First-principles data

tetragonal Fe2Co2Ni (I4mm, no. 107)
functional: r²SCAN+rVV10
near-Fermi-level density of states (DOS, window half-width ≈ 0.2 eV): 0.811 states/eV per atom
spin polarization P close to the Fermi level: -68.88 %
maximum spin magnetic moment on a single atom: 2.908 μ_B

Hf4O (Fdd2), (110) surface, 14.9 Å film
functional: SOGGA
near-Fermi-level density of states (DOS, window half-width ≈ 0.2 eV): 0.781 states/eV per atom

hexagonal Ni5Cu(11-20) surface (P-6m2, no. 187), slab thickness = 6.1 Å
functional: GGA-PBEsol
near-Fermi-level density of states (DOS, window half-width ≈ 0.2 eV): 1.625 states/eV per atom
spin polarization P close to the Fermi level: -74.48 %
maximum spin magnetic moment on a single atom: 0.768 μ_B

PtPdCu2, (110)-oriented film, thickness ≈ 8 Å, Ag substituted for the outermost Cu
functional: HSEsol
near-Fermi-level density of states (DOS, window half-width ≈ 0.2 eV): 0.550 states/eV per atom